Formula; Space group; Case; Functional; Remark; Result
the gas-phase dissociation RhH2F → RhHF + H; -; -; PBE0-D3(BJ)//ωB97X-D3(BJ); "not checked against measurements; a species has a lower, rearranged form"; bond dissociation energy D_0 2.65 eV
amorphous In-Zn oxide (In:Zn = 1:3); -; "O atom (bonded to 1 In and 3 Zn; 3.26 Å from the defect) at an O vacancy holding one H (charge +1; as H on metal; the missing O was bonded to 2 In and 2 Zn; nearest metals Zn at 1.8 Å, Zn at 2.3 Å, In at 2.5 Å, In at 2.6 Å and Zn at 2.8 Å)"; HSE06 on r²SCAN geometries; "such values missed their lab check; a learned potential made the glass"; nuclear quadrupole coupling constant C_Q of ¹⁷O -2.65 MHz
SiH₂I₂ on fluorinated β-Ga₂O₃(010) (2.9 terminal F and 8.7 bridging F per nm²); -; coverage 0.73 per nm², reacted: split into SiH2FI (with F from the surface, on Ga) and I (on Ga), 1 I-Si bond opened; ωB97M-V//r²SCAN+rVV10; "not checked against measurements; the surface is metastable, as it has a lower form; other products may be lower"; E_ads for reactive adsorption from the gas phase (negative if exothermic) -2.03 eV
orthorhombic hafnium dioxide; Pca2₁; hydrogen-oxygen pair (Hᵢ–Oᵢ), charge state 0, total spin 1/2, approximate point group C1; PBEsol on HSE06 geometries; "this charge is never the stable one; the electron may be partly the host's own"; "sum of H atomic spin populations 0.00 electrons; sum of Hf atomic spin populations -0.01 electrons; sum of O atomic spin populations 1.01 electrons"
TS3 for Si–N cleavage in Si(NH₂)F₂-NHSiH₃ (Si3N4 cluster model) by HF in water; -; "3 further explicit waters, etchant at 1 mol/L, associative path; at this point: 3 H transfers"; ωB97M-V/SMD//B3LYP-D4; -; "bond order (Wiberg) of the Si–N linkage to the departing fragment 0.59; partial charge on the central Si from IAO population analysis 1.89 e; IAO partial charge of the leaving nitrogen atom -1.12 e"
cubic magnesia; Fm3̄m; magnesium–oxygen divacancy (Vac_Mg–Vac_O), charge -1, spin 1/2, about C4v symmetry, nucleus: O with 5 Mg at 1.99 to 2.06 Å, 4.81 Å from the atom with the most spin, mean of 4 alike; DD-PBE0 on HSE06 geometries; -; "isotropic ¹⁷O HFCC -7.99 MHz; ¹⁷O dipolar hyperfine coupling T (A∥ = a_iso + 2T) -1.61 MHz; electric quadrupole interaction constant eQV_zz/h of O-17 1.30 MHz; spin density integrated over the atom's Voronoi cell 0.013 electrons"
B2 NiAl; Pm-3m; Mo on Al's site; DFT-r2SCAN; not checked against measurements; "relaxation volume 4.7 Å³; rate of change of formation energy with (001) in-plane biaxial tensile strain -38 meV/%; formation energy change per unit tensile strain under [100] uniaxial stress -11 meV/%"
Si dangling bond (backed by three N) with P in place of the Si near the interface of Si3N4 on the polar faces of GaN; -; a-Si₃N₄/GaN(0001̄) N-face, interface 2, 1.0 Å into the a-Si₃N₄; DFT-HSE06; "one site in one model; one charge is only metastable; the glass itself may hold the carrier; this method missed its lab check"; trap energy E_T − E_V for the -1/-2 transition, with respect to the GaN valence band 3.99 eV
amorphous InGaZnO₄ (a-InGaZnO₄); -; "O atom (bonded to 2 Ga and 1 Zn; 2.77 Å from the defect) at an O vacancy holding one H (charge -1; as H on metal; the missing O was bonded to 1 Ga and 2 Zn; nearest metals Zn at 1.9 Å, Ga at 2.0 Å, Zn at 2.1 Å, Ga at 2.6 Å and Zn at 2.9 Å)"; DFT-r2SCAN; "not checked against measurements; a learned potential made the glass; metals trap two of the electrons, and in HSE06 such forms are almost never as stable as charge +1; includes a lasting rearrangement of the glass; without the cell's charged background, about 0.2 eV higher per unit of positive charge; with the core hole its sign may differ"; "initial-state ΔBE(O 1s) vs. the O mean in the defect-free film 0.09 eV; initial-state ΔBE(O 1s) vs. the same atom without the defect 0.20 eV"
gas-phase dissociation SiBr(OMe)2 → Si(OMe)2 + Br; -; -; CCSD(T)//ωB97X-D3(BJ); not checked against measurements; bond dissociation energy D_0 1.97 eV
the 180° domain wall on (21-30) in wurtzite GaN; -; an IDB* with a kink every 2½ cells, whose step moves those kinks, at +4% biaxial strain across the polar axis; LDA on r²SCAN+rVV10 geometries; not checked against measurements; "DW energy 306.1 mJ/m²; areal energy barrier for rigid domain-wall motion by one step 158.8 mJ/m²"
intermediate in the aqueous cleavage of the Al-O bond of [Al(OH)3-OSi(OH)3]⁻ (a cluster model of a silicate of Al) by HCl; -; "3 further explicit waters, etchant at 1 mol/L, its parts already together, a path on which the metal first binds the new group; at this point: with the bond whole and a new group other than water on the metal"; ωB97M-V/SMD//B3LYP-D4; -; "bond order (Wiberg) of the Al–O linkage to the departing fragment 0.30; partial charge on the central Al from IAO population analysis 1.35 e; IAO partial charge of the leaving oxygen atom -0.87 e; Wiberg bond order of the new Al–Cl bond 0.55"
the gas-phase dissociative electron attachment e⁻ + AlHFCl → AlHCl⁻ + F; -; -; CCSD(T)//ωB97X-D3(BJ); not checked against measurements; minimum energy thermochemically required for the reaction at 0 K 5.16 eV
(010) 180° domain wall in orthorhombic Pca21 Hf₀.₉₅₈Si₀.₀₄₂O₂; -; continuous tetragonal order, polar layers lined up across the wall, single disorder realization, 216 sites; r²SCAN+rVV10; -; "a-axis lattice constant of the single-domain state 5.258 Å; lattice constant b (of a single domain) 4.995 Å; unit-cell parameter c in the single-domain state 5.030 Å"
alpha-GeTe; R3m; interstitial Ni, with the pure elements as reservoirs; r²SCAN+rVV10 with HSE06 band edges; "a lower state may be missing; not checked against measurements"; "formation energy for E_F in the middle of the band gap 0.69 eV; lowest-formation-energy charge state at midgap 0.00 e"
tetragonal moly disilicide; I4/mmm; freestanding (101) thin film (t = 2.96 nm), [11̄1̄] transport at 300 K, 30 atomic layers, two Si-terminated surfaces with an as-cut outer Si–Mo interlayer distance of 0.99 Å; DFT-r2SCAN; not checked against measurements; "ballistic conductance per unit width at E − E_F = -0.2 eV 7.63 G₀/nm; ballistic conductance per unit width at E − E_F = -0.1 eV 7.84 G₀/nm; ballistic conductance per unit width at E − E_F = +0.1 eV 7.82 G₀/nm; ballistic conductance per unit width at E − E_F = +0.2 eV 6.87 G₀/nm"
amorphous gallium-zinc oxide (2:1 Ga:Zn); -; "O atom (bonded to 3 Ga and 1 Zn; 2.40 Å from the defect) at an O vacancy holding one H (charge -1; as H on metal; the missing O was bonded to 2 Ga and 2 Zn; nearest metals Ga at 1.1 Å, Ga at 1.7 Å, Zn at 2.5 Å, Ga at 3.2 Å and Zn at 3.4 Å)"; LAK on r²SCAN geometries; "such values missed their lab check; a learned potential made the glass; metals trap two of the electrons, and in HSE06 such forms are almost never as stable as charge +1; includes a lasting rearrangement of the glass"; nuclear quadrupole coupling constant C_Q of ¹⁷O 2.40 MHz
dehydrated a-SiO₂ (strained, exposed Si sites, 1.4 free OH nm⁻²); -; "C atom (bonded to 3 H and Al; C-Al 1.95 Å) of intact adsorbed AlMe2(OiPr), adsorbed at a surface density of 0.69 × 10¹⁴ per cm²"; HSE06 ΔSCF on r²SCAN+rVV10 geometries; "not checked against measurements; one small patch, and a learned potential made the glass; the surface is metastable, as it has a lower form; at best metastable, as a reacted form is lower"; shift in C 1s binding energy from that of C bonded to 3 H and Al in dimethylaluminum isopropoxide (DMAI) vapor -0.03 eV
clean Si(001)-(2×1) surface; -; reaction PH3(g) → PH2* + H* (dissociative adsorption) at the two atoms of one dimer (bare Ge and bare Ge), surface supercell of 2.36 nm²; r²SCAN+rVV10; -; "ZPE(TS) − ZPE(separated reactants) -0.02 eV; ΔZPE of reaction (separated reactants → product) 0.05 eV"
isolated Na atom on defective free-standing ML 1H-MoTe₂ (one V_Te, upper Te sublayer); -; -; rev-vdW-DF2 on r²SCAN+rVV10 geometries; the same calculation in r2SCAN+rVV10 missed its lab check; "−ΔE_ads at the most stable site, relative to the free atom 1.96 eV; transition-state energy relative to the isolated atom, for passage through the sheet 2.00 eV; energy at the most stable site relative to an adatom on the pristine sheet -1.13 eV; transition-state energy of through-layer migration, adatom on the pristine layer as reference 2.83 eV"
NH₂ adlayer on the Ni-terminated δ-Ni₂Si(100) surface (lattice parameters b < a < c); -; A = 1.05 nm²; rev-vdW-DF2; the surface itself rearranges; "work function at a coverage of 11.5 per nm² 2.58 eV; layer-averaged Bader charge of the adsorbates at a surface density of 11.5 nm⁻² -0.66 e; work function at a coverage of 14.3 per nm² 3.03 eV; layer-averaged Bader charge of the adsorbates at a surface density of 14.3 nm⁻² -0.65 e"
α-Al2O3; R-3c; Y on Al's site, net spin 1 μB at charge +1 and 0 μB at charge 0; r²SCAN + one-dimensional multiphonon theory with HSE06 coupling; "one charge would lose its carrier to a band; depends on the cell's size; from an extrapolated curve; such values missed their lab check badly, and real capture can be far faster"; hole capture cross section by direct multiphonon emission at 300 K for the defect in charge state 0 1.8e-19 cm²
bixbyite indium sesquioxide; Ia3̄; fluorine–vacancy pair moving on the oxygen sublattice, path: the lowest for long-range travel, charge +3; DFT-HSE06; "the pair may not be bound; a rival form or path lies close; not checked against measurements"; "migration volume ΔV_m = ∂E_m/∂P 3.5 Å³; dE_m/dε for in-plane biaxial strain, (001) plane (ε > 0 in tension, min. over orientations) -70 meV/%; strain derivative of the migration barrier for biaxial strain in the (001) plane (tensile positive), maximum over orientations -11 meV/%; min. dE_m/dε over orientations (uniaxial stress ∥ [110], tensile ε > 0) -52 meV/%; maximum strain derivative of the migration barrier over orientations, uniaxial stress along [110] (tensile strain positive) 31 meV/%"
initially clean AlN(101̄0) with 1.1 nm⁻² of N replaced, each by 3 Cl; -; cell area 0.93 nm²; RPBE//r²SCAN+rVV10; -; change in the vacuum level from the unmodified surface, with potentials aligned deep in the slab 1.38 eV
Si(111) with one H bonded to every outermost Si atom; -; etch step (*Si)GeI3 + H(g) → *Si• + GeHI3(g) (H• breaking the last Ge-Si back bond, from the Ge side), cell area 1.15 nm²; RPBE//r²SCAN+rVV10; "not checked against measurements; its electronic state is in doubt"; "reaction energy to the adsorbed products, referenced to the separated reactants, excluding desorption -1.18 eV; desorption energy of the product molecule -0.28 eV"
gaseous AsMe2(iPr); -; name: isopropyldimethylarsine; ωB97X-D3(BJ); -; "Hirshfeld charge on As 0.15 e; charge per CH3 ligand (Hirshfeld) -0.06 e; Hirshfeld charge of the iPr ligand -0.05 e"
Mg/Ta co-substituted anatase TiO₂ with 1 Mg and 2 Ta on the Ti sublattice per 16 f.u.; -; lowest-energy arrangement identified, zero stress, space group P4̄m2, ideal anatase cell setting with a ≤ b; r²SCAN+rVV10; not checked against measurements; "unit-cell dimension a 3.793 Å; unit-cell edge length b 3.793 Å; unit cell parameter c 9.627 Å; volume per f.u. 34.62 Å³"
polycrystalline CsCl-type IrAl interconnect line with no liner; -; trench aspect ratio (depth:width) of 2, 295 K, walls fully diffuse, grain size = linewidth; PBEsol+SOC + a Boltzmann-Landauer line model; "not checked against measurements; some of the line model's inputs missed their lab checks; the functionals differ widely on the bulk resistivity; the grain boundaries' resistance may not be converged"; "R/L (w_trench = 8 nm) 10600 Ω/μm; R/L (w_trench = 10 nm) 5500 Ω/μm; R/L (w_trench = 15 nm) 1680 Ω/μm; R/L (w_trench = 20 nm) 728 Ω/μm; R/L (w_trench = 50 nm) 52.8 Ω/μm"
aqueous [MoO(O2)3]²⁻; -; "roughly pentagonal bipyramidal, singlet, ligand bound by 6 O; ligand, in any protonation state: peroxide"; B3LYP-D4/C-PCM with no outer waters; -; "shortest bond length d(Mo–O) between the Mo centre and the ligand 1.942 Å; longest bond length from Mo to the ligand's O 2.027 Å; Mo–O(oxido) bond length 1.718 Å"
V adatom on free-standing graphene with a divacancy having 4 edge C atoms substituted by N; -; -; rev-vdW-DF2 on r²SCAN+rVV10 geometries; the same calculation in r2SCAN+rVV10 missed its lab check; "−ΔE_ads at the most stable site, relative to the free atom 7.90 eV; transition-state energy relative to the isolated atom, for passage through the sheet -7.71 eV; energy at the most stable site relative to an adatom on the pristine sheet -6.63 eV; transition-state energy of through-layer migration, adatom on the pristine layer as reference -6.44 eV"
wurtzite AlN with B on 8.33% of the cation sites and Y on 8.33% of the cation sites; -; stress-free, one quasi-random Al40B4Y4N48 cell; DFT-HSE06; this method missed its lab check; theoretical bandgap (counting any defect levels) 4.7 eV
amorphous gallium-zinc oxide (1:1 Ga:Zn); -; "Zn atom (bonded to 4 O; 3.74 Å from the defect) at an O vacancy holding one H (charge -1; as H on metal; the missing O was bonded to 2 Ga and 2 Zn; nearest metals Ga at 1.3 Å, Zn at 1.8 Å, Zn at 2.1 Å, Zn at 3.2 Å and Zn at 3.4 Å)"; DFT-r2SCAN; "not checked against measurements; a learned potential made the glass; metals trap two of the electrons, and in HSE06 such forms are almost never as stable as charge +1; without the cell's charged background, about 0.2 eV higher per unit of positive charge; with the core hole its sign may differ"; "initial-state ΔBE(Zn 1s) vs. the Zn mean in the defect-free film -0.06 eV; initial-state ΔBE(Zn 1s) vs. the same atom without the defect -0.03 eV"